DFT results

K₂Pt₄SeS₅ (space group Cm, no. 8) was studied in PET-OMat-S (machine-learned potential), where its shear modulus (Hill average) equals 14.74 GPa, its Young's modulus (Hill average) equals 38.26 GPa, its Poisson's ratio (Hill average) equals 0.298, its longitudinal speed of sound in a polycrystal equals 2.868 km/s, its transverse speed of sound in a polycrystal equals 1.539 km/s and its elastic Debye temperature equals 176.4 K.
CuSeO₃ (space group P2₁/m, no. 11) (in the unit cell of AgSeO₃) was studied in PBEsol, where its mean distance to the nearest neighbour equals 1.865 Å and its mean distance from the Cu site to its first shell of neighbours equals 2.205 Å.
CdLi₂SiTe₄ (space group I4̄2m, no. 121) was studied in r2SCANh, where its computed smallest direct gap equals 2.135 eV.
Within SevenNet-l3i5 (machine-learned potential), MnSi (space group Pm3̄m, no. 221) is found to have a shear modulus (Hill average) of 63.24 GPa, a Young's modulus (Hill average) of 168.0 GPa, an elastic constant C11 of 207.5 GPa, an elastic constant C12 of 140.7 GPa, an elastic constant C44 of 96.79 GPa and a Poisson's ratio (Hill average) of 0.328.
Within AM05, beta-BaCu₂S₂ (+1.5% axial strain along [110] at fixed cross-section) is found to have a computed band gap of 0.46 eV. Experimentally, unstrained BaCu2S2 (α, Pnma) has a band gap of 2.3 eV.
orthorhombic HgO (-0.8% axial strain in the [010] direction) was studied in r2SCAN+D3(BJ), where its onset of strong absorption (10 per μm) equals 2.830 eV, its reflectance at 589 nm equals 21.60 %, its refractive index at 589 nm equals 2.711, its extinction coefficient at 589 nm equals 0.245, its refractive index at 193 nm equals 1.821 and its extinction coefficient at 193 nm equals 1.086. Experimentally, unstrained HgO (montroydite, Pnma) has a refractive index of 2.5 (at 589 nm).
MgHg₂Be₂Te₅ (space group Imm2, no. 44) was studied in SevenNet-0+D3(BJ) (machine-learned potential) (remark: without LO-TO splitting), where its highest zone-center phonon equals 449 cm⁻¹.
Within AM05, hexagonal TaSi₂ (+1% axial strain in the [112̄0] direction) is found to have a density of states within about 0.2 eV of the Fermi level of 0.362 states/eV per atom, an energy relative to the unstrained cell of 1.600 meV/atom and a uniaxial stress, positive in tension of 3.667 GPa.